Cd4Fe6O13 (Fmm2) was studied in r2SCAN, where its magnetic moment equals 0.00 μ_B/atom.